First-principles data

With r2SCAN, we obtain for AgHgInSe3 in Cm, monoclinic a mean distance from the Hg site to its 4 nearest neighbours of 2.684 Å.

Calculations on Hg2Zn2STe2Se in Pm, monoclinic with r2SCAN yield a mean distance from the Hg site to its 4 nearest neighbours of 2.730 Å.